r2SCAN meta-GGA predicts that BaZrF6 (space group P21/c) has a root-mean-square displacement of Ba along one axis at 298 K of 0.113 Å, a root-mean-square displacement of Zr along one axis at 298 K of 0.101 Å and a root-mean-square displacement of F along one axis at 298 K of 0.128 Å. r2SCAN meta-GGA predicts that Ca₂V₂O₇ (calcium vanadium oxide) (space group P1̄, no. 2) has a root-mean-square displacement of Ca along one axis at 298 K of 0.096 Å, a root-mean-square displacement of V along one axis at 298 K of 0.075 Å and a root-mean-square displacement of O along one axis at 298 K of 0.102 Å. r2SCAN meta-GGA gives CdAlIO6 (space group P-31c) a root-mean-square displacement of Cd along one axis at 298 K of 0.079 Å, a root-mean-square displacement of Al along one axis at 298 K of 0.069 Å, a root-mean-square displacement of I along one axis at 298 K of 0.057 Å and a root-mean-square displacement of O along one axis at 298 K of 0.078 Å. r²SCAN+rVV10 predicts that Ba₃SmInS₆ (barium samarium indium sulfide) (space group R3̄c, no. 167) has a root-mean-square displacement of Ba along one axis at 298 K of 0.098 Å, a root-mean-square displacement of Sm along one axis at 298 K of 0.087 Å, a root-mean-square displacement of In along one axis at 298 K of 0.088 Å and a root-mean-square displacement of S along one axis at 298 K of 0.098 Å. r²SCAN+rVV10 predicts that Ca2Bi (space group I4/mmm) has a root-mean-square displacement of Ca along one axis at 298 K of 0.115 Å and a root-mean-square displacement of Bi along one axis at 298 K of 0.101 Å. r2SCAN meta-GGA predicts that HfTi3N4 (space group Pm-3m) has a root-mean-square displacement of Hf along one axis at 298 K of 0.046 Å, a root-mean-square displacement of Ti along one axis at 298 K of 0.065 Å and a root-mean-square displacement of N along one axis at 298 K of 0.059 Å. r2SCAN meta-GGA predicts that orthorhombic Ba₂SiO₄ (space group Pnma, no. 62) has a root-mean-square displacement of Ba along one axis at 298 K of 0.092 Å, a root-mean-square displacement of Si along one axis at 298 K of 0.073 Å and a root-mean-square displacement of O along one axis at 298 K of 0.114 Å. r2SCAN meta-GGA predicts that CaSc₂O₄ (calcium scandium oxide) (space group Pnma, no. 62) has a root-mean-square displacement of Ca along one axis at 298 K of 0.076 Å, a root-mean-square displacement of Sc along one axis at 298 K of 0.062 Å and a root-mean-square displacement of O along one axis at 298 K of 0.073 Å. r2SCAN meta-GGA gives LiSi2N3 (space group Cmc21) a root-mean-square displacement of Li along one axis at 298 K of 0.101 Å, a root-mean-square displacement of Si along one axis at 298 K of 0.051 Å and a root-mean-square displacement of N along one axis at 298 K of 0.062 Å. r²SCAN+rVV10 predicts that BaLi₂SiSe₄ (space group I4̄2m, no. 121) has a root-mean-square displacement of Li along one axis at 298 K of 0.158 Å, a root-mean-square displacement of Ba along one axis at 298 K of 0.105 Å, a root-mean-square displacement of Si along one axis at 298 K of 0.096 Å and a root-mean-square displacement of Se along one axis at 298 K of 0.110 Å. r2SCAN meta-GGA predicts that melilite-type CuBa₂Ge₂O₇ has a root-mean-square displacement of Ba along one axis at 298 K of 0.102 Å, a root-mean-square displacement of Cu along one axis at 298 K of 0.104 Å, a root-mean-square displacement of Ge along one axis at 298 K of 0.082 Å and a root-mean-square displacement of O along one axis at 298 K of 0.126 Å. r2SCAN meta-GGA predicts that double perovskite IrCeSr₂O₆ has a root-mean-square displacement of Sr along one axis at 298 K of 0.092 Å, a root-mean-square displacement of Ce along one axis at 298 K of 0.063 Å, a root-mean-square displacement of Ir along one axis at 298 K of 0.055 Å and a root-mean-square displacement of O along one axis at 298 K of 0.093 Å.